DFT results

r2SCAN gives As substituting for Si (5-fold site) in orthorhombic La<sub>2</sub>Pt<sub>4</sub>CuSi<sub>3</sub> in C222 (substitution level 1/9) a density of states within about 0.4 eV of the Fermi level of 0.456 states/eV per atom. LDA gives a neutral missing P atom (site 2 of 3) in monoclinic In<sub>6</sub>NP<sub>3</sub>As<sub>2</sub> in Cm (36-atom supercell, referenced to the pure elements) (remark: doubtful: it includes the strain energy of another functional's geometry) a defect formation energy of 1.94 eV. HISS+SOC gives trigonal HfZrO in P3m1 a density of states within about 0.4 eV of the Fermi level of 0.193 states/eV per atom. LDA predicts that tetragonal ordered SnAs<sub>0.8</sub>P<sub>0.2</sub> in I4/mmm (remark: doubtful) has a density of states within about 0.2 eV of the Fermi level of 0.415 states/eV per atom. HSE06 gives cubic HInO<sub>2</sub> in P2<sub>1</sub>3 a theoretical widest gap near the Fermi level of 3.389 eV and a theoretical gap between filled and empty levels of 3.389 eV. Experimentally, HInO2 (phase not stated) has a band gap of 3.7 eV. HSE06 predicts that a neutral missing Pr atom in rhombohedral Ba<sub>2</sub>PrSbO<sub>6</sub> in R-3 (40-atom simulation cell) (remark: doubtful) has a theoretical widest gap near the Fermi level of 2.728 eV. MACE-MPA-0 (machine-learned potential) predicts that orthorhombic Sr<sub>2</sub>CdO<sub>3</sub> in Immm has a shear modulus (Hill average) of 38.71 GPa, a Young's modulus (Hill average) of 99.77 GPa, a Poisson's ratio (Hill average) of 0.289, a longitudinal speed of sound in a polycrystal of 4.869 km/s, a transverse speed of sound in a polycrystal of 2.654 km/s and an elastic Debye temperature of 343.4 K. r2SCAN gives a (10-10)-oriented surface of beta-Nb<sub>2</sub>C in P-31m (6.2 Å slab) a work function of 3.52 eV. LDA predicts that LaB2C in R-3m (remark: doubtful: it includes the strain energy of another functional's geometry) has an energy of formation of -0.45 eV per atom. BEEF-vdW gives a neutral missing Ru atom (site 2 of 7) in monoclinic Ti<sub>3</sub>Ta<sub>2</sub>Nb<sub>2</sub>Ru<sub>7</sub> in Pm (28-atom simulation cell) a density of states within about 0.4 eV of the Fermi level of 0.650 states/eV per atom. PBEsol gives a (10-10)-oriented surface of trigonal Na<sub>3</sub>Bi in P-3c1 (13.5 Å slab) a surface energy of 0.38 J/m². r2SCAN gives a (110)-oriented surface of cubic Fr<sub>3</sub>FeF<sub>6</sub> in Fm-3m (10.1 Å slab) an ionization potential of 5.53 eV. LDA gives a (110)-oriented surface of tetragonal Co<sub>2</sub>AgAl<sub>3</sub> in P4/mmm (4.0 Å slab) a density of states within about 0.2 eV of the Fermi level of 0.935 states/eV per atom, a spin polarisation near the Fermi level of -53.49 % and a largest spin moment on one atom of 0.701 μB. HSE06 gives orthorhombic Au<sub>3</sub>Cu in Pmmn a theoretical band gap of 0.00 eV. As measured, Au3Cu (ordered L1_2, Pm-3m) has a band gap of 0 eV (metallic, no gap). MACE-MPA-0 (machine-learned potential) gives a neutral missing Co atom in tetragonal Mn<sub>2</sub>Fe<sub>2</sub>Co<sub>2</sub>GaAl in P-4m2 (32-atom supercell, referenced to the pure elements) a defect formation energy of 1.31 eV. r²SCAN+SOC predicts that Nb substituting for Ta in cubic Ta<sub>3</sub>Cu in Pm-3n (substitution level 1/24) (remark: doubtful: it includes the strain energy of another functional's geometry) has a substitution energy of -0.09 eV.